Computed values

Pd2 Sn1 Y5 [I4/mcm] by DFT (r2SCAN) => reflectance at 450 nm 41 %, reflectance at 550 nm 51 %, reflectance at 633 nm 54 %, reflectance at 650 nm 54 %
In2 Ni1 Sn4 Sr2 [I4/mmm] by DFT (r2SCAN) => CIELAB lightness 86, colour parameter a* 1, CIE b* 4, C* 4
La1 Mg1 Sr1 Zn1 [F4̄3m] by DFT (r2SCAN) => Sr 4d PDOS at E_F (states/eV/Sr atom) 0.60, La 5d PDOS at E_F (states/eV/La atom) 1.21, La 4f PDOS at E_F (states/eV/La atom) 0.15, Zn 3d PDOS at E_F (states/eV/Zn atom) 0.007
B1 Cd1 H1 O3 [P2₁/c] by DFT (r2SCAN) => electron effective mass m* 0.45 m₀